Task: estimate the r2SCAN+rVV10 result for Si2O3(OH)2·3H2O (space group P1).
Answer: volume 11 Å³/atom

Q: What does DFT-r2SCAN give for Hf2CaSrO6 (space group Pmn21)?
A: The volume is 13 Å³/atom.

Task: estimate the r2SCAN+rVV10 result for YCuZnP2 (space group P3m1).
Answer: calculated band gap 0.1 eV

Q: What does DFT-HSE06 give for Hf3TeSe2S3 (space group Cm)?
A: The calculated band gap is 1.3 eV.

Q: What does DFT-r2SCAN give for layered lithium niobite?
A: The shear modulus is 87 GPa and the Young's modulus is 221 GPa.

Q: What does DFT-r2SCAN give for NiBe2Ge (space group I4/mmm)?
A: The volume is 11 Å³/atom.

Task: estimate the DFT-r2SCAN result for Re3VB2 (space group Fmm2).
Answer: density 15.59 g/cm³, energy above competing phases 34 meV/atom, cohesive energy 7.04 eV/atom and states at Fermi level 0.58 per eV per atom

Q: What does r2SCAN+rVV10 give for ThPtF6 (space group I41/a)?
A: The magnetic moment is 0.0 μB/atom.

Q: What does DFT-PBE give for Sn2Os (space group Fm-3m)?
A: The magnetic moment is 0.0 μB/atom.

Task: estimate the DFT-r2SCAN result for MgCo3B2 (space group P6222) (no spin).
Answer: volume 10 Å³/atom

Task: estimate the DFT-r2SCAN result for InPd6Sm (space group Fm-3m) (remark: 4f moments left out).
Answer: magnetic moment 0.0 μB/atom

Q: What does DFT-HSE06 give for ZrCuTlS3 (space group Cmcm)?
A: The calculated least direct gap is 1.60 eV, the density is 5.75 g/cm³ and the energy above competing phases is -23 meV/atom.